{"compound": "transfer of one nitrogen atom from adsorbed MoNI3 to the Mo/N-terminated β-Mo2N(001) surface to leave adsorbed MoI3", "method": "optB88-vdW//rev-vdW-DF2", "remark": "the same calculation in rev-vdW-DF2 missed its lab check; the program warned about an electronic state; the barrier may be far too high, as the path may not begin at the reactant's lowest pose; only an estimate, as no saddle converged", "activation barrier from the adsorbed reactant [eV]": 1.10}
{"compound": "reaction Rh(acac)(CO)2* → Rh(acac)(CO)* + CO* on Rh(111) precovered with 23.5 B per nm²", "system": "1.57 nm² cell, acac: acetylacetonate", "method": "r2SCAN+rVV10//rev-vdW-DF2", "remark": "the same calculation in rev-vdW-DF2 missed its lab check on clean surfaces' barriers; the surface itself rearranges; the layer has a lower arrangement that the search missed; the search may have missed a lower arrangement of the layer; only an estimate, as no saddle converged; the slab's lower magnetic state isn't used", "activation barrier from the adsorbed reactant [eV]": 1.15}
{"compound": "elementary step CH2CHC(O)CHCHCHC* + * → CH2CHC(O)CHCCHC* + H* on Ni(111)", "method": "optB88-vdW//rev-vdW-DF2", "remark": "the same calculation in rev-vdW-DF2 missed its lab check; close to its periodic image, so may depend on the cell's size", "activation barrier from the adsorbed reactant [eV]": 0.87}
{"compound": "CH2NH* -> CH2N* + H* on RhSi(011) with the MnP structure, Si-terminated, in the b < a < c setting", "method": "RPBE//rev-vdW-DF2", "activation barrier from the adsorbed reactant [eV]": 0.90, "energy of the transition state relative to the gas-phase reactant [eV]": 0.10}
{"compound": "Ta(CH3)2(NH3)Cl2* → Ta(CH3)2(NH2)Cl2* + H* on the N-terminated ε-TaN(10-11) surface", "method": "RPBE//rev-vdW-DF2", "remark": "further bonds break past the saddle", "activation barrier from the adsorbed reactant [eV]": 1.06}
{"compound": "conversion of the ring species cyclo[C(CHCH3)CHCHCHCH]* to cyclo[C(CHCH2)CHCHCHCH]* with release of H* onto Ir(211)", "method": "r2SCAN+rVV10//rev-vdW-DF2", "remark": "the same calculation in rev-vdW-DF2 missed its lab check", "activation barrier from the adsorbed reactant [eV]": 0.36, "energy of the transition state relative to the gas-phase reactant [eV]": -4.17}
{"compound": "elementary step CHC(C)CH* + * → CHCC* + CH* on Mo(111)", "method": "RPBE//rev-vdW-DF2", "remark": "the barrier may be too low, as DFT didn't follow the whole path", "activation barrier from the adsorbed reactant [eV]": 0.78}
{"compound": "decomposition of adsorbed MoOBr to adsorbed MoO and adsorbed Br on the silicon-terminated (10-11) face of hexagonal MoSi2", "method": "optB88-vdW//rev-vdW-DF2", "remark": "the same calculation in rev-vdW-DF2 missed its lab check; the surface itself rearranges", "activation barrier from the adsorbed reactant [eV]": 1.08}
{"compound": "CH3CHNCH3(a) → CH3CNCH3(a) + H(a) on the Al-terminated (001) face of θ-CuAl2", "method": "optB88-vdW//rev-vdW-DF2", "remark": "the same calculation in rev-vdW-DF2 missed its lab check", "activation barrier from the adsorbed reactant [eV]": 1.11, "energy of the transition state relative to the gas-phase reactant [eV]": -1.13}
{"compound": "splitting of cyclo[CH(SiI)CHCHCHCH]* into cyclopentadienyl* and SiI* on C54-type TiSi2(111) with Si termination", "method": "RPBE//rev-vdW-DF2", "activation barrier from the adsorbed reactant [eV]": 0.61}
{"compound": "elementary step *SiCl2OC(CH3)(CHC(CH3)(O)) → *acac + *SiCl2 over CoSi2(111) (Si-terminated)", "system": "acac: acetylacetonate", "method": "r2SCAN+rVV10//rev-vdW-DF2", "remark": "the same calculation in rev-vdW-DF2 missed its lab check", "activation barrier from the adsorbed reactant [eV]": 0.81}
{"compound": "dissociation of adsorbed Hacac into adsorbed acac and H on Ru(10-15)", "system": "Hacac: acetylacetone (enol), acac: acetylacetonate", "method": "rev-vdW-DF2", "remark": "this method missed its lab check", "activation barrier from the adsorbed reactant [eV]": 0.62, "energy of the transition state relative to the gas-phase reactant [eV]": -1.79}
{"compound": "the reaction Al(CH3CH(CH2)CH3)Cl2* → AlCl2* + CH3CH(CH2)CH3* on Al/Sc-terminated Al3Sc(111)", "method": "optB88-vdW//rev-vdW-DF2", "remark": "the same calculation in rev-vdW-DF2 missed its lab check", "activation barrier from the adsorbed reactant [eV]": 0.90, "energy of the transition state relative to the gas-phase reactant [eV]": -1.08}
{"compound": "the reaction RuCl2(CO)2* → RuCl(CO)2* + Cl* on Al-terminated RuAl(100)", "method": "r2SCAN+rVV10//rev-vdW-DF2", "remark": "the same calculation in rev-vdW-DF2 missed its lab check; the barrier may be too low, as DFT didn't follow the whole path", "activation barrier from the adsorbed reactant [eV]": 0.37}
{"compound": "reaction Ti(N(CH3)2)Cl* → Ti(N(CH3)2)* + Cl* on Al-terminated γ-TiAl(110)", "method": "RPBE//rev-vdW-DF2", "remark": "may include the slab's own magnetism; the top lies below the separated reactants or products", "activation barrier from the adsorbed reactant [eV]": 0.99}
{"compound": "Ta(CO)3* dissociation to Ta(CO)2* + CO* on Al3Ta(110)-Al", "method": "rev-vdW-DF2", "remark": "this method missed its lab check", "activation barrier from the adsorbed reactant [eV]": 1.48}